First-principles data

silver antimony diselenide (AgSbSe2) in C2/c / r2SCAN+rVV10 / dNN(Ag–Se) 2.53 Å / dNN(Sb–Se) 2.64 Å
Y2PI2 in P-3m1 / r2SCAN+rVV10 / E_form -1.77 eV/atom
Au2SiBi in R-3m / DFT (r2SCAN) / B0 100 GPa
FeMn2 in Cmcm / DFT (r2SCAN) / iron electric field gradient (Vzz) 4.23 ×10²¹ V/m² / EFG asymmetry parameter η at the Fe site 0.64
La4Ru2Sn in Cc / DFT (r2SCAN) / dNN(La–Ru) 2.53 Å / dNN(Ru–Sn) 2.85 Å
Ga5Ir2La in Immm / DFT (r2SCAN) / width of the energy range where the principal components of Re ε differ in sign 0.00 eV / average interband contribution to Im(ε) in the 800–2500 nm range 31
Ba2F2O2 in C2/m / DFT (r2SCAN) / me* along b 0.68 m₀ / effective electron mass at 9° to the [10−1] direction 1.2 m₀ / effective electron mass at 9° to the [101] direction 9.5 m₀
BaMg17Y in R3m / DFT (r2SCAN) / PDOS(EF) of barium 5d orbitals per eV per atom of Ba 1.31 / PDOS(EF) of yttrium 4d orbitals per eV per atom of Y 1.51